Computed values

PBEsol on HSE06 geometries run on amorphous Al2O3 on amorphous InGaZn4O7, C on O's site with added H (charge 0; spin moment 1 μB; 1.4 Å into the amorphous InGaZn4O7 from the interface; nearest its centre are C at 1.5 Å, H at 1.5 Å and O at 1.7 Å) in a stack (remark: atoms' shifts narrowly missed their lab check; one small model of the interface; includes a wider rearrangement of the stack; a lower structure may be missing) finished: defect-induced O 1s BE shift without final-state effects (one atom 2.7 Å from the defect center, higher signed value of the 2 site types there) = 0.03 eV, defect-induced initial-state O 1s CLS of a single atom at 3.0 Å from the centre of the defect = 0.44 eV, defect-induced initial-state Ga 2p CLS of a single atom at 3.0 Å from the centre of the defect = 0.40 eV, defect-induced ΔE_B(Al 2p) (initial state, one atom 3.2 Å from the defect center, lower of 2 distinct values there) = -0.11 eV, defect-induced Al 2p BE shift without final-state effects (one atom 3.2 Å from the defect center, higher signed value of the 2 site types there) = 0.60 eV, defect-induced initial-state Zn 2p CLS of a single atom at 3.3 Å from the centre of the defect = 0.68 eV
ωB97X-D3(BJ) run on gas-phase ZrF4···AlH(CH3)2 adduct formed prior to ligand exchange to ZrHF3 and Al(CH3)2F, singlet finished: S_rel (298 K, 1 bar, separated reactants as zero) = -167.9 J/(mol K), Zr···C separation in the additional bonding contact between the reactants = 2.39 angstrom, MBO of the extra Zr–C bond between the two reactants = 0.55, net charge of the first reactant fragment from Hirshfeld population analysis = -0.07 e
r2SCAN+rVV10 run on ZrCp(NMe2)3 adsorbed on bare C54-TiSi2(001), coverage 0.64 per nm², intact (remark: not checked against measurements; the thin slab distorts; the surface is metastable, as it has a lower form; at best metastable, as a reacted form is lower in r2SCAN+rVV10) finished: adsorption energy (negative if bound) = -2.49 eV
r2SCAN on r2SCAN+rVV10 geometries run on a-SiOCN containing 11 at.% H (Si40O40N18C10H14 cell), one N2 molecule (remark: not checked against measurements; the glass is a bond-switching model; for the intact gas, which may also react with the glass) finished: median E_a for permeation (highest transition state on the easiest route through the glass vs. the free gas, n = 5 cells) = 1.08 eV, activation energy for diffusion, from the most stable site to the top of the easiest path through the glass (median of 5 cells) = 1.16 eV